First-principles data

Calculations on pyrargyrite (Ag3SbS3) (R3c) with r²SCAN yield an optical dielectric constant of 7.91, a lowest zone-centre optical mode frequency of 15 cm^-1 and a highest phonon frequency at Γ with the non-analytical term correction of 335 cm^-1.
With r²SCAN, we obtain for Zn$_3$Pt$_4$PdMg$_2$ (Pmmm) a r2SCAN resistivity of a square wire of width 8 nm at 300 K of 12.2 uOhm cm.
Calculations on AlAuHf (P$\bar{6}$2m) with r²SCAN yield a formation enthalpy of -0.63 eV atom⁻¹.
In experiments on Li2MoO4 (R-3), the static permittivity is 5.5 (ceramic, at microwave frequency). With r²SCAN, we obtain for spinel-type dilithium molybdate a total (electronic + ionic) dielectric constant of 10.9.
With r²SCAN, we obtain for beryllium chromate (BeCrO$_4$) (I$\bar{4}$) a formation enthalpy of -2.11 eV atom⁻¹.
With PBEsol with the coupling to phonons, we obtain for scandium monotelluride (ScTe) (P4/nmm) a Sommerfeld coefficient of 4.20 mJ/(mol K²).
With r²SCAN, we obtain for LiSnBi (F-43m) a cell volume per atom of 25.8 Å³ per atom.
With r²SCAN, we obtain for BaBC3N3 (R-3c) (gap: HSE06, wavelength: 589, thickness: 500) a calculated E$_P$ at the smallest direct gap of 0.56 eV.
With DD-RSH-CAM with spin-orbit coupling, we obtain for LaTlS$_2$ (R$\bar{3}$m) a calculated E$_g$ of 2.80 eV.
With anisotropic Eliashberg theory in PBEsol, we obtain for Rh$_6$LiSi$_4$ (P$\bar{6}$m2) an anisotropic Eliashberg T$_c$ of 0.0 K.
Calculations on AuNaS$_2$ (Amm2) with r²SCAN yield a total (electronic + ionic) dielectric constant of 10.3.
With PBEsol, harmonic, we obtain for half-Heusler SnNiTh (element: Sn) a lowest non-acoustic phonon frequency at Γ using the PBEsol functional (negative values denote imaginary modes) of 148 cm^-1, an ω$_{max}$(Γ) (PBEsol, no NAC) of 155 cm^-1, a PBEsol-calculated frequency of the lowest-lying cell-doubling phonon (negative for an unstable mode) of 65 cm^-1, a largest imaginary phonon frequency from PBEsol (shown as negative, 0 if none) of 0 cm^-1, an ω$_{max}$ (PBEsol phonons) of 165 cm^-1 and a ⟨ω$_{ph}$⟩ from PBEsol of 124 cm^-1.